a single Ir adatom on Au(111) under 3% of biaxial tension was studied in r²SCAN+rVV10 (remark: functionals disagree on its spin), where its shortest distance to an Au atom at the transition state of the lowest-barrier hop equals 2.52 angstrom, its height h at the TS of the most favorable hop, above the top atom of the clean surface equals 1.58 angstrom, its Bader partial charge at the lowest-barrier hop's transition state equals 0.03 e and its magnitude of the Hirshfeld atomic spin population N↑ − N↓ of the adatom at the easiest hop's saddle point equals 1.39 Bohr magnetons.